DFT results

| Compound | Space group | Functional | Result | lab value |
|---|---|---|---|---|
| BeMnCrO$_4$ | Pnma, No. 62 | r²SCAN | crystallographic density D$_x$ 4.65 g/cm³; energy above the convex hull of competing phases 44 meV atom⁻¹; cohesive energy E$_c$ 5.55 eV per atom | - |
| Ni$_3$Pt$_5$O$_{12}$ | Immm, No. 71 | r2SCAN+U | crystallographic density D$_x$ 10.25 g/cm³; energy above the convex hull of competing phases 17 meV atom⁻¹ | - |
| Ni$_2$Sc$_3$B$_2$N$_3$ | I4/mmm, No. 139 | r²SCAN | crystallographic density D$_x$ 5.07 g/cm³; energy above the convex hull of competing phases 27 meV atom⁻¹; cohesive energy E$_c$ 6.22 eV per atom; D(E$_F$) 0.31 per eV per atom | - |
| CsAgCl$_2$ | Pna2$_1$, No. 33 | r²SCAN | crystallographic density D$_x$ 3.89 g/cm³; energy above the convex hull of competing phases 48 meV atom⁻¹; cohesive energy E$_c$ 2.96 eV per atom | - |
| ordered K$_{0.5}$Li$_{0.5}$O | C2, No. 5 | r²SCAN | crystallographic density D$_x$ 2.52 g/cm³; energy above the convex hull of competing phases 83 meV atom⁻¹; cohesive energy E$_c$ 3.34 eV per atom | - |
| CsBe3SeI5 | C2221 | r2SCAN+rVV10 | crystallographic density D$_x$ 4.27 g/cm³; cohesive energy E$_c$ 3.16 eV per atom | - |
| monoclinic Gd$_2$O$_3$ | C2/m, No. 12 | r²SCAN | crystallographic density D$_x$ 8.32 g/cm³; cohesive energy E$_c$ 7.01 eV per atom | density = 8.298 g/cm³ (monoclinic) |
| Tl2Ti(BO3)2 | R-3 | r2SCAN+rVV10 | crystallographic density D$_x$ 6.20 g/cm³; energy above the convex hull of competing phases 10 meV atom⁻¹; cohesive energy E$_c$ 5.93 eV per atom | - |
| Ni6RhO8 | Fm-3m | r2SCAN+U | crystallographic density D$_x$ 6.57 g/cm³; energy above the convex hull of competing phases 63 meV atom⁻¹; D(E$_F$) 0.44 per eV per atom | - |
| ramsdellite MnO2 | Pnma | r2SCAN+U | crystallographic density D$_x$ 4.83 g/cm³ | density = 4.83 g/cm³ (ramsdellite, measured specific gravity) |
| K$_2$Li$_2$Ge | P$\bar{3}$m1, No. 164 | r²SCAN | crystallographic density D$_x$ 1.50 g/cm³; energy above the convex hull of competing phases 80 meV atom⁻¹; cohesive energy E$_c$ 1.91 eV per atom; D(E$_F$) 0.42 per eV per atom | - |
| RbNaCrO4 | I-4 | r²SCAN | crystallographic density D$_x$ 2.87 g/cm³; energy above the convex hull of competing phases 58 meV atom⁻¹; cohesive energy E$_c$ 4.44 eV per atom | - |
| FeO2 | R3 | r²SCAN | crystallographic density D$_x$ 4.89 g/cm³; energy above the convex hull of competing phases 85 meV atom⁻¹; cohesive energy E$_c$ 4.78 eV per atom | - |
| Na$_2$Hg$_3$F$_{12}$ | C2/m, No. 12 | r²SCAN | crystallographic density D$_x$ 5.61 g/cm³; energy above the convex hull of competing phases 32 meV atom⁻¹; cohesive energy E$_c$ 2.43 eV per atom | - |
| MoO$_2$F$_2$ | Fmm2, No. 42 | r²SCAN | crystallographic density D$_x$ 4.16 g/cm³; energy above the convex hull of competing phases -26 meV atom⁻¹; cohesive energy E$_c$ 5.04 eV per atom | MoO2F2 (phase not stated): density = 3.494 g/cm³ (298 K) |
| Na$_2$CoFe$_2$O$_5$ | Pc, No. 7 | r²SCAN | crystallographic density D$_x$ 3.71 g/cm³; cohesive energy E$_c$ 4.65 eV per atom | - |
| HfCo$_2$Si$_2$ | I4/mmm, No. 139 | r²SCAN | crystallographic density D$_x$ 8.96 g/cm³; cohesive energy E$_c$ 5.72 eV per atom; D(E$_F$) 0.40 per eV per atom | - |
| LiMg$_2$Tl | Fm$\bar{3}$m, No. 225 | r²SCAN | crystallographic density D$_x$ 5.24 g/cm³; energy above the convex hull of competing phases 13 meV atom⁻¹; cohesive energy E$_c$ 1.92 eV per atom; D(E$_F$) 0.23 per eV per atom | - |
| KGd$_4$O$_2$N$_3$ | R$\bar{3}$m, No. 166 | r²SCAN | crystallographic density D$_x$ 7.76 g/cm³; energy above the convex hull of competing phases 1 meV atom⁻¹; cohesive energy E$_c$ 5.93 eV per atom; D(E$_F$) 0.01 per eV per atom | - |
| YAu$_8$ | I4/mmm, No. 139 | r²SCAN | crystallographic density D$_x$ 16.55 g/cm³; cohesive energy E$_c$ 3.79 eV per atom; D(E$_F$) 0.32 per eV per atom | - |
| Rb$_3$MnO$_4$ | P2$_1$/m, No. 11 | r2SCAN+U | crystallographic density D$_x$ 3.92 g/cm³ | - |
| Fe$_3$As | I4/mmm, No. 139 | r²SCAN | crystallographic density D$_x$ 7.98 g/cm³; energy above the convex hull of competing phases 73 meV atom⁻¹; cohesive energy E$_c$ 4.20 eV per atom; D(E$_F$) 0.68 per eV per atom | - |
| InSe | I4/mmm, No. 139 | r²SCAN | crystallographic density D$_x$ 6.43 g/cm³; energy above the convex hull of competing phases 76 meV atom⁻¹; cohesive energy E$_c$ 3.07 eV per atom | InSe (phase not stated): density = 5.55 g/cm³ |
| SrScCl$_5$ | I4/mmm, No. 139 | r²SCAN | crystallographic density D$_x$ 2.21 g/cm³; energy above the convex hull of competing phases 86 meV atom⁻¹; cohesive energy E$_c$ 4.29 eV per atom | - |